DFT results

formula  space group  method  remark  mixing enthalpy with respect to Cmcm WO2F2 and Cmcm MoO2F2 [meV per atom]
MoWO4F4  C2/m  SG4  doubtful: it includes the strain energy of another functional's geometry  6.302